Simulation summary

Calculations on AgGaOS in No. 14 with DFT (r2SCAN) yield a distance between the nearest gallium and oxygen atoms of 1.86 Å, a distance between the nearest gallium and sulfur atoms of 2.21 Å and a distance between the nearest silver and sulfur atoms of 2.46 Å. With DFT (r2SCAN), we obtain for TbS<sub>2</sub> in No. 14 a minimum S–S interatomic distance of 2.14 Å and a distance between the nearest terbium and sulfur atoms of 2.77 Å. With r2SCAN+rVV10, we obtain for BaSr<sub>2</sub>As<sub>2</sub> in No. 164 a distance between the nearest strontium and arsenic atoms of 3.08 Å and a distance between the nearest barium and arsenic atoms of 3.51 Å. Calculations on Ag<sub>2</sub>B<sub>2</sub>Se<sub>3</sub>S in No. 5 with DFT (r2SCAN) yield a distance between the nearest boron and sulfur atoms of 1.92 Å, a distance between the nearest boron and selenium atoms of 2.09 Å and a distance between the nearest silver and sulfur atoms of 2.58 Å. Calculations on PbTiO4 in I41md with DFT (r2SCAN) yield a distance between the nearest titanium and oxygen atoms of 1.96 Å and a distance between the nearest lead and oxygen atoms of 2.10 Å. With DFT (r2SCAN), we obtain for BaLaCuS3 in Pnma a distance between the nearest copper and sulfur atoms of 2.32 Å, a distance between the nearest lanthanum and sulfur atoms of 2.92 Å and a distance between the nearest barium and sulfur atoms of 3.15 Å. With DFT (r2SCAN), we obtain for NASICON-type SrTi<sub>4</sub>(PO<sub>4</sub>)<sub>6</sub> a distance between the nearest phosphorus and oxygen atoms of 1.53 Å, a distance between the nearest titanium and oxygen atoms of 1.87 Å and a distance between the nearest strontium and oxygen atoms of 2.56 Å. Calculations on Sc<sub>2</sub>TeSe<sub>2</sub> in No. 71 with r2SCAN+rVV10 yield a distance between the nearest scandium and selenium atoms of 2.69 Å and a distance between the nearest scandium and tellurium atoms of 2.90 Å.